Calculated properties

Q: What does r2SCAN give for ordered Ba0.25Sr0.75SnO3 (Pm)?
A: The barium electric field gradient (Vzz) is -4.91 ×10²¹ V/m², the EFG asymmetry parameter η at the Ba site is 0.21, the Ba quadrupolar coupling constant CQ (absolute value) is 28.0 MHz and the Ba NQR frequency ν_NQR (highest line) is 14.1 MHz.

Task: estimate the r²SCAN+rVV10 result for LaYBi2 (R-3m).
Answer: bismuth electric field gradient (Vzz) 0.11 ×10²¹ V/m², EFG asymmetry parameter η at the Bi site 0.00, Bi quadrupolar coupling constant CQ (absolute value) 1.10 MHz and Bi NQR frequency ν_NQR (highest line) 0.184 MHz

Task: estimate the r²SCAN+rVV10 result for CsLiPbSe2 (C2/m).
Answer: cesium electric field gradient (Vzz) -7.77 ×10²¹ V/m², EFG asymmetry parameter η at the Cs site 0.20, Cs quadrupolar coupling constant CQ (absolute value) 0.644 MHz, Cs NQR frequency ν_NQR (highest line) 0.138 MHz, lithium electric field gradient (Vzz) 0.045 ×10²¹ V/m² and EFG asymmetry parameter η at the Li site 0.95

Q: What does r2SCAN give for PtCuZn2 (P4/mmm)?
A: The copper electric field gradient (Vzz) is 4.28 ×10²¹ V/m², the EFG asymmetry parameter η at the Cu site is 0.00, the Cu quadrupolar coupling constant CQ (absolute value) is 22.8 MHz, the Cu NQR frequency ν_NQR (highest line) is 11.4 MHz, the zinc electric field gradient (Vzz) is 4.04 ×10²¹ V/m² and the EFG asymmetry parameter η at the Zn site is 0.30.

Q: What does r2SCAN give for AcOF (R-3m)?
A: The fluorine electric field gradient (Vzz) is 0.49 ×10²¹ V/m² and the EFG asymmetry parameter η at the F site is 0.00.

Q: What does r²SCAN+rVV10 give for Ba3Bi (P21/m)?
A: The bismuth electric field gradient (Vzz) is -22.3 ×10²¹ V/m², the EFG asymmetry parameter η at the Bi site is 0.70, the Bi quadrupolar coupling constant CQ (absolute value) is 228 MHz and the Bi NQR frequency ν_NQR (highest line) is 36.4 MHz.

Q: What does r2SCAN give for BiF4 (I41/amd)?
A: The bismuth electric field gradient (Vzz) is 17.0 ×10²¹ V/m², the EFG asymmetry parameter η at the Bi site is 0.00, the Bi quadrupolar coupling constant CQ (absolute value) is 173 MHz, the Bi NQR frequency ν_NQR (highest line) is 28.9 MHz, the fluorine electric field gradient (Vzz) is 14.9 ×10²¹ V/m² and the EFG asymmetry parameter η at the F site is 0.18.

Q: What does r²SCAN+rVV10 give for Rb2SiCl6 (Fm-3m)?
A: The rubidium electric field gradient (Vzz) is 0.00 ×10²¹ V/m², the silicon electric field gradient (Vzz) is 0.00 ×10²¹ V/m², the chlorine electric field gradient (Vzz) is 18.5 ×10²¹ V/m², the EFG asymmetry parameter η at the Cl site is 0.00, the Cl quadrupolar coupling constant CQ (absolute value) is 36.4 MHz and the Cl NQR frequency ν_NQR (highest line) is 18.2 MHz.

Task: estimate the r²SCAN+U+rVV10 result for Mn5O9F (P1).
Answer: fluorine electric field gradient (Vzz) -5.85 ×10²¹ V/m² and EFG asymmetry parameter η at the F site 0.94

Task: estimate the r2SCAN result for Hf2Ta2Al3 (P6/mmm).
Answer: hafnium electric field gradient (Vzz) 11.4 ×10²¹ V/m², EFG asymmetry parameter η at the Hf site 0.00, Hf quadrupolar coupling constant CQ (absolute value) 926 MHz, Hf NQR frequency ν_NQR (highest line) 198 MHz, tantalum electric field gradient (Vzz) 0.83 ×10²¹ V/m² and EFG asymmetry parameter η at the Ta site 0.00

Q: What does r2SCAN give for La2CuPN (P21/m)?
A: The nitrogen electric field gradient (Vzz) is 1.33 ×10²¹ V/m², the EFG asymmetry parameter η at the N site is 0.48, the N quadrupolar coupling constant CQ (absolute value) is 0.657 MHz and the N NQR frequency ν_NQR (highest line) is 0.573 MHz.

Task: estimate the r²SCAN+U result for NiRhO2 (R-3m).
Answer: oxygen electric field gradient (Vzz) 2.81 ×10²¹ V/m², EFG asymmetry parameter η at the O site 0.00, O quadrupolar coupling constant CQ (absolute value) 1.74 MHz and O NQR frequency ν_NQR (highest line) 0.521 MHz

Q: What does r²SCAN+rVV10 give for Tl2AgBrCl3 (Amm2)?
A: The thallium electric field gradient (Vzz) is 2.04 ×10²¹ V/m², the EFG asymmetry parameter η at the Tl site is 0.89, the silver electric field gradient (Vzz) is 6.28 ×10²¹ V/m², the EFG asymmetry parameter η at the Ag site is 0.14, the bromine electric field gradient (Vzz) is 31.9 ×10²¹ V/m² and the EFG asymmetry parameter η at the Br site is 0.01.

Q: What does r2SCAN give for CaCu2ZnGa (Imm2)?
A: The calcium electric field gradient (Vzz) is 0.54 ×10²¹ V/m², the EFG asymmetry parameter η at the Ca site is 0.49, the Ca quadrupolar coupling constant CQ (absolute value) is 0.535 MHz, the Ca NQR frequency ν_NQR (highest line) is 0.112 MHz, the zinc electric field gradient (Vzz) is 1.13 ×10²¹ V/m² and the EFG asymmetry parameter η at the Zn site is 0.34.

Task: estimate the r²SCAN+U result for Ca2Cu(Te2O4F2)(TeO3)2 (P-1).
Answer: calcium electric field gradient (Vzz) 1.81 ×10²¹ V/m², EFG asymmetry parameter η at the Ca site 0.66, Ca quadrupolar coupling constant CQ (absolute value) 1.79 MHz, Ca NQR frequency ν_NQR (highest line) 0.365 MHz, copper electric field gradient (Vzz) -8.60 ×10²¹ V/m² and EFG asymmetry parameter η at the Cu site 0.13

Q: What does r²SCAN+U give for K4U3MoO12 (I4/mmm)?
A: The potassium electric field gradient (Vzz) is -0.74 ×10²¹ V/m², the EFG asymmetry parameter η at the K site is 0.10, the K quadrupolar coupling constant CQ (absolute value) is 1.08 MHz, the K NQR frequency ν_NQR (highest line) is 0.540 MHz, the molybdenum electric field gradient (Vzz) is -3.23 ×10²¹ V/m² and the EFG asymmetry parameter η at the Mo site is 0.00.

Task: estimate the r2SCAN result for TiS (P63/mmc).
Answer: titanium electric field gradient (Vzz) -1.27 ×10²¹ V/m², EFG asymmetry parameter η at the Ti site 0.00, Ti quadrupolar coupling constant CQ (absolute value) 7.60 MHz, Ti NQR frequency ν_NQR (highest line) 1.63 MHz, sulfur electric field gradient (Vzz) 2.54 ×10²¹ V/m² and EFG asymmetry parameter η at the S site 0.00

Q: What does r2SCAN give for ordered Sr0.5Ca0.5Rh2 (F-43m)?
A: The strontium electric field gradient (Vzz) is 0.00 ×10²¹ V/m², the calcium electric field gradient (Vzz) is 0.00 ×10²¹ V/m², the rhodium electric field gradient (Vzz) is -0.80 ×10²¹ V/m² and the EFG asymmetry parameter η at the Rh site is 0.00.

Q: What does r2SCAN give for Fe3Se8 (R-3)?
A: The iron electric field gradient (Vzz) is 12.2 ×10²¹ V/m² and the EFG asymmetry parameter η at the Fe site is 0.24.

Q: What does r2SCAN give for V2BC (Cmcm)?
A: The boron electric field gradient (Vzz) is 0.34 ×10²¹ V/m², the EFG asymmetry parameter η at the B site is 0.55, the B quadrupolar coupling constant CQ (absolute value) is 0.329 MHz, the B NQR frequency ν_NQR (highest line) is 0.173 MHz, the carbon electric field gradient (Vzz) is -1.32 ×10²¹ V/m² and the EFG asymmetry parameter η at the C site is 0.04.

Q: What does r2SCAN give for VFe4Pt5 (P4/mmm)?
A: The vanadium electric field gradient (Vzz) is 1.74 ×10²¹ V/m², the EFG asymmetry parameter η at the V site is 0.00, the V quadrupolar coupling constant CQ (absolute value) is 2.18 MHz and the V NQR frequency ν_NQR (highest line) is 0.468 MHz.

Task: estimate the r2SCAN result for CrPd5S (P4/mmm).
Answer: chromium electric field gradient (Vzz) -0.46 ×10²¹ V/m², EFG asymmetry parameter η at the Cr site 0.00, Cr quadrupolar coupling constant CQ (absolute value) 1.67 MHz, Cr NQR frequency ν_NQR (highest line) 0.835 MHz, sulfur electric field gradient (Vzz) 1.48 ×10²¹ V/m² and EFG asymmetry parameter η at the S site 0.00

Q: What does r²SCAN+U give for Sr2CuO2F2 (I4/mmm)?
A: The strontium electric field gradient (Vzz) is -7.70 ×10²¹ V/m², the EFG asymmetry parameter η at the Sr site is 0.00, the Sr quadrupolar coupling constant CQ (absolute value) is 56.8 MHz, the Sr NQR frequency ν_NQR (highest line) is 9.46 MHz, the copper electric field gradient (Vzz) is -7.03 ×10²¹ V/m² and the EFG asymmetry parameter η at the Cu site is 0.00.

Q: What does r2SCAN give for TaCuZnGa (Pmmm)?
A: The gallium electric field gradient (Vzz) is 10.8 ×10²¹ V/m², the EFG asymmetry parameter η at the Ga site is 0.14, the Ga quadrupolar coupling constant CQ (absolute value) is 44.5 MHz and the Ga NQR frequency ν_NQR (highest line) is 22.3 MHz.